HSE06 hybrid DFT gives ilmenite-type ZnTiO3 (R-3) (+3% (0001) biaxial strain, out-of-plane dimension fixed) a calculated band gap E_g of 4.73 eV. When unstrained ZnTiO3 (R-3) is measured, the band gap is 3.1 eV.

WC predicts that Ag2ZnSnS4 (C2) has a relative energy vs. I-42m ordering of -16.72 meV/atom.

DFT (PBEsol) gives Ga2 Pd1 Pt3 Y2 (P3m1) a B_0 of 139 GPa.

RPA@PBEsol predicts that Co3 Mn1 Sc2 (P-3m1) (remark: doubtful: it includes the strain energy of another functional's geometry) has an enthalpy of formation of -0.22 eV/atom.